{"formula": "C6H8KN5O2", "sg": "No. 15", "xc": "r2SCAN+rVV10", "hole mass (along c) [m_e]": 7.8, "hole mass (along b) [m_e]": 22}
{"formula": "Cr(Se2O5)(SeO4)", "sg": "No. 9", "xc": "r²SCAN", "hole mass (at 17° from c) [m_e]": 4.2, "hole mass (at 17° from the normal to the bc plane) [m_e]": 8.3, "hole mass (along b) [m_e]": 12}
{"formula": "CsHgAlF6", "sg": "No. 74", "xc": "r²SCAN", "hole mass (along a) [m_e]": 1.3, "hole mass (along b) [m_e]": 50}
{"formula": "rubidium indium pyrophosphate (RbInP2O7)", "sg": "No. 14", "xc": "r²SCAN", "hole mass (at 3° from the normal to the ab plane) [m_e]": 3.3, "hole mass (along b) [m_e]": 6.3, "hole mass (at 3° from a) [m_e]": 16}
{"formula": "CaFe2F10", "sg": "No. 7", "xc": "r2SCAN+U", "hole mass (along c) [m_e]": 1.0}
{"formula": "TlPaWO6", "sg": "No. 74", "xc": "r²SCAN", "hole mass (along b) [m_e]": 1.3, "hole mass (along a) [m_e]": 2.2, "hole mass (along c) [m_e]": 8.9}
{"formula": "K2TlGaCl4", "sg": "No. 10", "xc": "r2SCAN+rVV10", "hole mass (at 2° from a) [m_e]": 4.0, "hole mass (along b) [m_e]": 6.7, "hole mass (at 2° from the normal to the ab plane) [m_e]": 15}
{"formula": "Cs2K2HgBi2", "sg": "R-3m", "xc": "r2SCAN+rVV10", "hole mass (in the ab plane) [m_e]": 1.7, "hole mass (along c) [m_e]": 1.0}
{"formula": "Fr2Li2HfTe4", "sg": "No. 21", "xc": "r2SCAN+rVV10", "hole mass (along b) [m_e]": 0.68, "hole mass (along c) [m_e]": 0.78, "hole mass (along a) [m_e]": 1.1}
{"formula": "Cd2Sn3O8", "sg": "No. 12", "xc": "r²SCAN", "hole mass (along b) [m_e]": 1.4, "hole mass (at 2° from a) [m_e]": 2.2}
{"formula": "Hg2Mo2TeO9", "sg": "No. 14", "xc": "r²SCAN", "hole mass (at 3° from a) [m_e]": 0.84, "hole mass (at 3° from the normal to the ab plane) [m_e]": 2.2, "hole mass (along b) [m_e]": 2.8}
{"formula": "Cs2KUTe4", "sg": "No. 10", "xc": "r2SCAN+rVV10", "hole mass (at 8° from c) [m_e]": 0.90, "hole mass (along b) [m_e]": 1.1, "hole mass (at 8° from the normal to the bc plane) [m_e]": 2.1}
{"formula": "KZn2(BO3)Br2", "sg": "No. 155", "xc": "r²SCAN", "hole mass (in the ab plane) [m_e]": 1.6}
{"formula": "Ag2TaV2S6", "sg": "P-1", "xc": "r²SCAN", "hole mass (at 14° from [1−10]) [m_e]": 1.3, "hole mass (at 5° from c) [m_e]": 1.8, "hole mass (at 15° from [110]) [m_e]": 2.9}
{"formula": "CaBi6O4(PO4)4", "sg": "P-1", "xc": "r²SCAN", "hole mass (at 16° from the normal to the ab plane) [m_e]": 3.0, "hole mass (at 15° from a) [m_e]": 5.7, "hole mass (at 15° from the normal to the ac plane) [m_e]": 6.9}
{"formula": "Ca3PbTi4O12", "sg": "No. 6", "xc": "r²SCAN", "hole mass (at 7° from the normal to the ab plane) [m_e]": 0.90, "hole mass (at 7° from a) [m_e]": 3.7, "hole mass (along b) [m_e]": 7.1}
{"formula": "YAcF6", "sg": "P42/m", "xc": "r²SCAN", "hole mass (in the ab plane) [m_e]": 6.5, "hole mass (along c) [m_e]": 9.6}
{"formula": "Li4MnHfO6", "sg": "No. 5", "xc": "r2SCAN+U", "hole mass (at 9° from [101]) [m_e]": 2.3, "hole mass (along b) [m_e]": 4.4, "hole mass (at 9° from [10−1]) [m_e]": 8.8}
{"formula": "Cs2NaRh3F12", "sg": "R-3m", "xc": "r²SCAN", "hole mass (in the ab plane) [m_e]": 6.2}
{"formula": "BaAgCuF6", "sg": "No. 149", "xc": "r²SCAN", "hole mass (in the ab plane) [m_e]": 23}
{"formula": "Li3Mg2WO6", "sg": "C2/m", "xc": "r2SCAN+U", "hole mass (along b) [m_e]": 7.3, "hole mass (at 14° from the normal to the bc plane) [m_e]": 28}
{"formula": "RbZn2AsH2", "sg": "No. 63", "xc": "r²SCAN", "hole mass (along a) [m_e]": 0.51, "hole mass (along c) [m_e]": 1.6, "hole mass (along b) [m_e]": 6.1}
{"formula": "Li3Dy2ErSe6", "sg": "No. 12", "xc": "r²SCAN", "hole mass (normal to the ab plane) [m_e]": 0.36, "hole mass (along a) [m_e]": 1.8, "hole mass (along b) [m_e]": 1.8}
{"formula": "SrZnOSe", "sg": "P212121", "xc": "r²SCAN", "hole mass (along a) [m_e]": 1.2, "hole mass (along c) [m_e]": 1.6, "hole mass (along b) [m_e]": 2.1}
{"formula": "Ce2H2BrCl3", "sg": "No. 156", "xc": "r2SCAN+rVV10", "hole mass (in the ab plane) [m_e]": 19}
{"formula": "KLiInBr3", "sg": "P21/m", "xc": "r2SCAN+rVV10", "hole mass (along b) [m_e]": 5.3, "hole mass (at 7° from [101]) [m_e]": 9.1, "hole mass (at 7° from [10−1]) [m_e]": 39}
{"formula": "C12H12CuN2O6", "sg": "No. 9", "xc": "r2SCAN+rVV10", "hole mass (along a) [m_e]": 19}
{"formula": "LiV2O6H", "sg": "No. 15", "xc": "r²SCAN", "hole mass (at 7° from a) [m_e]": 2.5, "hole mass (at 7° from the normal to the ab plane) [m_e]": 12, "hole mass (along b) [m_e]": 27}
{"formula": "Rb3BiSb2O6", "sg": "P-3m1", "xc": "r²SCAN", "hole mass (in the ab plane) [m_e]": 0.35, "hole mass (along c) [m_e]": 0.56}
{"formula": "Cs2PdI2Br4", "sg": "No. 139", "xc": "r2SCAN+rVV10", "hole mass (in the ab plane) [m_e]": 1.2, "hole mass (along c) [m_e]": 1.1}
{"formula": "Li4CoMnO6", "sg": "C2", "xc": "r2SCAN+U", "hole mass (at 10° from [101]) [m_e]": 2.7, "hole mass (along b) [m_e]": 5.2, "hole mass (at 9° from [10−1]) [m_e]": 10}
{"formula": "LiUN2", "sg": "I41/amd", "xc": "r²SCAN", "hole mass (in the ab plane) [m_e]": 1.0}